{"formula": "Rb3TaSe4", "sg": "I-43m", "xc": "AM05", "mean atomic volume [A^3/atom]": 36.8}